Calculated properties

r2SCAN+rVV10 predicts that a freestanding (100)-oriented Hf₀.₅Zr₀.₅O₂ thin film 6 cation layers thick, cut from the ferroelectric orthorhombic Pca2_1 phase (polar axis c, Hf and Zr in alternate planes, with 1 HCl taken up on each face per 26 Å² cell) (remark: not checked against measurements; the bare film is only metastable; sensitive to the arrangement of H) has an ionisation energy change ΔIE from the bare film (bulk band-edge reference, two-face average) of 0.57 eV.